Computed values

r2SCAN+rVV10 run on SnMgNa₂S₄ (P2/m) finished: volume = 20.0 Å³ per atom
r2SCAN+rVV10, for the best-conducting or the mean polarisation run on Ta8W (I4/mmm) (remark: above a zero of ε1 at 2.08 eV that is too damped to count) finished: energy of the lowest plasmon for the best-conducting or the mean polarisation = 22.75 eV